First-principles data

DFT (r2SCAN) run on interstitial O in a stack of amorphous HfO2 between TiN(111) electrodes with 5.2 more O per nm², 2.5 Å inside the electrode from interface 1, 8.6×10¹³ per cm² (remark: one site in one model; only metastable here; includes a wider rearrangement of the stack; not checked against measurements) finished: E^f at EF of the metal electrode, vs. O2 molecules = 1.09 eV
DFT (PBEsol) run on a Ru vacancy in a stack of amorphous SiO2 between Ru(0001) electrodes with 1.1 more O per nm², 4.2 Å inside the electrode from interface 1, at a site bonded to 12 Ru, 10.5×10¹³ per cm² (remark: one site in one model; not checked against measurements) finished: formation energy at the electrode's Fermi level (against hcp Ru) = 3.04 eV
hybrid DFT (HSE06) run on Si site occupied by Al in a stack of amorphous SiO2 between two Mo(110) contacts with an extra 1.8 O per nm², in the a-SiO2 dielectric, 9.2 Å from the terminating plane of the electrode at interface 1, first shell of 4 O, density per area 8.9×10¹³ cm⁻² (remark: one site in one model; includes a wider rearrangement of the stack; a lone defect's would differ; a hybrid's energy for a metal is a doubtful reference; not checked against measurements) finished: formation energy at the electrode's Fermi level (against fcc Al and Si) = 0.40 eV
DFT (PBEsol) run on oxygen vacancy in W(110)/a-HfO2/W(110) stack, 1.2 Å from the outermost atomic plane of the electrode at interface 1, coordinated by 1 Hf and 3 W, 8.8×10¹³ cm⁻² (remark: one site in one model; not checked against measurements) finished: E^f at EF of the metal electrode, vs. O2 molecules = 4.16 eV, scavenging energy for moving this site's O to an interstitial site inside the electrode (negative = favourable) = 4.07 eV, O transfer energy from this site to the nearer interface (negative = favourable) = -0.35 eV
hybrid DFT (HSE06) run on La on Hf's site in a stack of monoclinic HfO2(001) between Ti3AlC(001) electrodes, 5.3 Å from the electrode's outer plane at interface 1, in the monoclinic HfO2, at a site bonded to 7 O, 7.5×10¹³ per cm² (remark: one site in one model; run without spin; a hybrid's energy for a metal is a doubtful reference; not checked against measurements) finished: ΔE_form (Fermi level of the electrode, dhcp La and hcp Hf reference phases) = -0.02 eV
hybrid DFT (HSE06) run on an O vacancy in a stack of amorphous HfO2 between TaN(001) electrodes with 4.8 more O per nm², 8.1 Å from the electrode's outer plane at interface 2, in the amorphous HfO2, at a site bonded to 3 Hf, 8.0×10¹³ per cm² (remark: one site in one model; only metastable here; includes a wider rearrangement of the stack; not checked against measurements) finished: E^f at EF of the metal electrode, vs. O2 molecules = 5.68 eV, E_scav(O), this site → pre-existing V_N in the electrode (negative = exothermic) = 4.14 eV, O transfer energy from this site to the nearer interface (negative = favourable) = 3.15 eV
DFT (r2SCAN) run on vacancy on an O site in a stack of m-ZrO2(010) with TiN(001) electrodes on both sides, 3-fold Zr-coordinated site in m-ZrO2, 6.5 Å from the electrode's outermost plane at interface 2, 9.2×10¹³ cm⁻² (remark: one site in one model; not checked against measurements) finished: E^f at EF of the metal electrode, vs. O2 molecules = 6.34 eV, scavenging energy to move this site's O into the electrode (negative if favourable) (on an inner site of the electrode's N in its middle plane, which is pushed towards the interface or into it) = 7.83 eV, E_scav(O), this site → pre-existing V_N in the electrode (negative = exothermic) = 1.77 eV, O transfer energy from this site to the nearer interface (negative = favourable) = 0.71 eV
hybrid DFT (HSE06) run on interstitial H defect in a metal/orthorhombic Hf0.5Zr0.5O2/metal sandwich with W(001) as both electrodes, 1.4 Å from the outermost electrode layer at interface 1, areal density 7.5×10¹³ cm⁻² (remark: one site in one model; not checked against measurements) finished: E^f at EF of the metal electrode, vs. H2 molecules = -0.76 eV
hybrid DFT (HSE06) run on O vacancy in a sandwich of amorphous Al2O3 between TaN(001) electrodes, in the a-Al2O3 dielectric, 3.9 Å from the terminating plane of the electrode at interface 1, first shell of 4 Al, density per area 8.0×10¹³ cm⁻² (remark: one site in one model; includes another atom's leaving its site; includes a wider rearrangement of the stack; not checked against measurements) finished: E^f at EF of the metal electrode, vs. O2 molecules = 6.10 eV, O transfer energy from this site to the nearer interface (negative = favourable) = 1.05 eV
LAK run on Al_Hf in the Pt(111)–m-HfO2(010)–Pt(111) capacitor stack, 7-fold O-coordinated site in m-HfO2, 10.5 Å from the electrode's outermost plane at interface 2, 9.4×10¹³ cm⁻² (remark: one site in one model; run without spin; not checked against measurements) finished: ΔHf at the electrode Fermi level vs. fcc Al and hcp Hf = 3.23 eV
LAK run on O vacancy in a stack of amorphous HfO2 and amorphous SiO2 between TiN(001) electrodes with 1.7 more O per nm², 9.0 Å from the electrode's outer plane at interface 2 (with the amorphous SiO2) and 1.8 Å from the boundary between the oxides, in the amorphous SiO2, at a site bonded to 2 Si, 8.6×10¹³ per cm² (remark: one site in one model; only metastable here; not checked against measurements) finished: E^f at EF of the metal electrode, vs. O2 molecules = 5.64 eV, scavenging energy for moving this site's O to an interstitial site inside the electrode (negative = favourable) = 7.38 eV, E_scav(O), this site → pre-existing V_N in the electrode (negative = exothermic) = 1.16 eV, O transfer energy from this site to the nearer interface (negative = favourable) = 2.88 eV
DFT (PBEsol) run on Nb on Hf's site in a stack of amorphous HfO2 between Ru(0001) electrodes, 2.5 Å from the electrode's outer plane at interface 1, at a site bonded to 5 O + 3 Ru, 10.5×10¹³ per cm² (remark: one site in one model; not checked against measurements) finished: formation energy at the electrode's Fermi level (against bcc Nb and hcp Hf) = 2.30 eV
hybrid DFT (HSE06) run on interstitial F in a stack of orthorhombic Hf0.5Zr0.5O2 between TiN(111) electrodes, 1.1 Å from the electrode's outer plane at interface 1, 6.3×10¹³ per cm² (remark: one site in one model; run without spin; not checked against measurements) finished: E^f at EF of the metal electrode, vs. F2 molecules = -4.53 eV
LAK run on N vacancy in a sandwich of amorphous Ta2O5 between TiN(001) electrodes, in the electrode, 4.2 Å from interface 1, coordinated by 6 Ti, 8.6×10¹³ cm⁻² (remark: one site in one model; not checked against measurements) finished: E^f at EF of the metal electrode, vs. N2 molecules = 2.83 eV
LAK run on H interstitial in a metal–insulator–metal stack of amorphous Al2O3 with Ru(0001) electrodes, depth in electrode 3.1 Å (from interface 1), sheet density 10.5×10¹³ cm⁻² (remark: one site in one model; not checked against measurements) finished: E^f at EF of the metal electrode, vs. H2 molecules = 0.38 eV
LAK run on Al on Ti's site in a stack of amorphous Al2O3 between TiN(001) electrodes, electrode surface layer at interface 1, local coordination 5×N + 1×O, areal concentration 8.6×10¹³ cm⁻² (remark: one site in one model; not checked against measurements) finished: ΔHf at the electrode Fermi level vs. fcc Al and hcp Ti = 1.42 eV